Simulation summary

According to optB88-vdW//r2SCAN+rVV10, the reaction N-H* + Ru(tmm)(CO)3 → N-Ru(CO)3(tmm·H)* (Ru(tmm)(CO)3 = tricarbonyl(trimethylenemethane)ruthenium) at a full inhibitor layer of pinacolborane (bound by HBpin + H* → BC6H12O2* + H2; 1.7 per nm²) on amorphous Si3N4 surface with 4.3 NH2 nm⁻² and 4.3 NH nm⁻² (supercell area of 1.16 nm²) (remark: not checked against measurements; its edge-sharing tetrahedra may be unusually reactive; one patch of a glass that a learned potential made; the slab has a lower form) has a transition-state energy (relative to the separated reactants) of 0.50 eV, an activation barrier (from the adsorbed state) of 1.26 eV, a shift of the transition-state energy by the inhibitor (inhibited less uninhibited surface, each at its best site) of 0.37 eV and a reaction energy (from the separated reactants to the adsorbed products) of 0.05 eV.